Simulation summary

compound	symmetry	case	method	remark	result
RuAl (ruthenium monoaluminide)	Pm-3m	randomly distributed In_Ru substitutional defects, concentration 6% on the ruthenium sublattice, 2.8 per 100 sites overall	LDA on PBEsol geometries	-	density of states at the Fermi level 0.71 states/(eV atom)
initially bare InP(110), after adsorbing 2.7 I per nm²	-	removal of one surface atom as PI3(g), 1.47 nm² cell	RPBE//r²SCAN+rVV10	not checked against measurements; a rebuilt layer, which a real surface needn't reach; an upper bound	ΔE_removal at the most favorable site found, with any ligands drawn from the surface 3.02 eV
H-terminated Si₀.₅Ge₀.₅(100)-(2×1) with one H per dimer atom	-	etch step (*Ge)(*GeH)(*Si)SiH → the surface without it + SiH2(g) (SiH2 leaving, with its neighbour's H), at the Si that starts bonded to H at 1.49, Si at 2.36, Ge at 2.40 and Ge at 2.45 Å, whose 2.40 Å bond breaks, whose 2.36 Å bond breaks, whose 2.45 Å bond breaks, 1.22 nm² cell	rev-vdW-DF2//r²SCAN+rVV10	r2SCAN+rVV10 missed its lab check on desorption; for the first to leave a perfect terrace; one random arrangement of the alloy; other bonds change too	ΔE for the reaction giving separated products 4.93 eV
hexagonal lanthanum(III) oxide	-	Y_La–V_O pair, net charge -2, on the oxygen lattice site with 6 O–La bonds of 2.73 Å	r2SCAN meta-GGA	such values missed their lab check	ΔEB(O 1s) w.r.t. perfect bulk (initial-state approx., 1 atom, 4.2 Å from defect center) -0.16 eV; ΔEB(O 1s) w.r.t. perfect bulk (initial-state approx., 1 atom, 4.3 Å from defect center) -0.17 eV
amorphous phase of In-Ga-Zn-O with 5:1:6 cation stoichiometry	-	Zn atom (bonded to 4 O at 1.93 to 1.98 Å), defect-free, melt-quenched sample 7	r2SCAN meta-GGA	such values missed their lab check; a learned potential made the glass	QCC C_Q for Zn-67 17.2 MHz; η (EFG) 0.78
α-cristobalite SiO₂(101) with an F coverage of 4.9 nm⁻²	-	ligand transfer F* + CCl4 → Cl* + CFCl3, which hands Cl to a top Si atom (originally bonded to 3 O and 1 F), 1.63 nm² slab cell	rev-vdW-DF2//r²SCAN+rVV10	r2SCAN+rVV10 missed its lab check on barriers; the saddle may be that of another motion	activation barrier relative to the adsorbed state 2.20 eV; energy of the transition state relative to the isolated reactants 1.91 eV; reverse barrier height referenced to the adsorbed products 1.88 eV; effective activation energy Ea,eff (largest uphill climb from any state to a later one, desorption included) 2.20 eV
amorphous Ga-Zn oxide (Ga:Zn = 1:1)	-	Ga atom (bonded to 4 O at 1.81 to 1.90 Å), defect-free, quenched sample 7	HSE06 on r²SCAN geometries	such values missed their lab check; a learned potential made the glass	⁷¹Ga quadrupolar coupling constant C_Q 22.8 MHz
a shorted capacitor of wurtzite Al0.67Sc0.33N (0001) between Ti-ended TiN(111) electrodes	-	8 cation planes thick, ordered alloy with zigzag chains of the rarer cation, rock-salt TiN strained to fit the film, abrupt single-domain model, with 1/3 N removed and 1/3 O added for each outermost cation at its top interface, polarized away from the top interface	r²SCAN+rVV10	not checked against measurements; the electrode is strained by up to 5.6%	Pz(mid-film structure) − Pz(layered hexagonal) at zero field 113.8 μC cm⁻²; mid-film electric displacement 117.8 μC cm⁻²; out-of-plane lattice strain in the center of the film relative to bulk under the same in-plane strain 0.9 %